Simulation summary

- Cu (space group Fm-3m), solute Pt on the (111) surface, unreconstructed, with the B step (close-packed, with a triangular microfacet), on the vicinal (332) surface with terraces 11.7 Å wide, one Pt per 7.6 Å of step, with Pt in place of a top-layer Cu atom in the terrace's middle: GGA-PBEsol height relative to the unrelaxed terrace 0.00 Å, nearest Pt–Cu separation 2.54 Å